formula; space group; case; functional; remark; result
HgInGa4Se8; P-42m; -; GGA-PBEsol; without LO-TO splitting; highest optical phonon frequency at Γ 235 cm⁻¹
Ag2Sb2MnSe6; C2/m; using the Ag2Sb2MnS6 cell parameters; GGA-PBEsol; -; "density of states within about 0.4 eV of the Fermi energy 0.355 states/eV per atom; spin polarisation of the electronic states near the Fermi level 23.24 %; Hill shear modulus 26.89 GPa; E_VRH 73.65 GPa; highest spin magnetic moment among all atomic sites 3.229 μB; ν (Hill average) 0.369"
Sc2OsNi; P4/mmm; -; PET-OMat-S (machine-learned potential); -; K_0 125 GPa
BaCuBi; P63/mmc; -; HSE06; -; calculated band-gap energy 0.27 eV
Sc3In3Sb2Se4; P-1; -; r²SCAN; -; density of states within about 0.4 eV of the Fermi energy 0.142 states/eV per atom
MgSnCl6; P312; -; HSE06; -; "theoretical density 3.139 g/cm3; average distance from each atom to its closest neighbor 2.465 angstrom; lattice constant a 6.171 angstrom; lattice parameter c 5.707 angstrom; average nearest-neighbor distance at the 2-coordinate Cl site 2.499 angstrom"
PbMoF6; P312; uniaxial [0001] strain of +1.5%; HSE06; -; mean atomic volume 17.6 Å³/atom
Ti3WCu2; P4/mmm; -; TM; -; mean atomic volume 14.8 Å³/atom
HfTi3S8; C2/m; -; GFN1-xTB (tight binding); -; K_0 56 GPa
W2Co3Al3; P4mm; using the Ti2Co3Al3 cell parameters; r²SCAN; -; calculated band-gap energy 0.00 eV
CrRuFe2; P4/mmm; -; BEEF-vdW; doubtful; "density of states within about 0.2 eV of the Fermi energy 1.211 states/eV per atom; average Fermi velocity 3.049 10⁵ m/s; spin polarisation of the electronic states near the Fermi level -23.15 %; highest spin magnetic moment among all atomic sites 2.137 μB"
TiSnS2Se2; P-3m1; -; HSE06+D3; -; calculated band-gap energy 0.81 eV
beryllium telluride (BeTe); F-43m; uniaxial [110] strain of +2.4%; PET-MAD-S 1.6 (machine-learned potential); -; "E_strain 3.845 meV atom⁻¹; uniaxial stress (tension positive) 2.218 GPa"
VCo4Si5; P3m1; -; GGA-PBEsol; -; mean atomic volume 12.6 Å³/atom
La6GdSe8; Fm-3m; -; r²SCAN; -; magnetic moment 0.48 μ_B/atom
C7H9N; C2/c; at 1.5 GPa; r²SCAN+D3(BJ); -; softest optical mode frequency at q = 0 (negative if unstable) 39.62 cm⁻¹